Computed values

[TASK] near-interfacial H_i defect in an a-La2O3/a-SiO2 stack, site in a-SiO2 at 3.5 Å from interface no. 2, bound to 1 O in the +1 state and to 1 Si in the -1 state (remark: one site in one model; a metastable level in HSE06; includes a wider rearrangement of the stack; the same calculation in HSE06 missed its lab check): +1/0 trap level above the valence band edge of amorphous La2O3 = 4.19 eV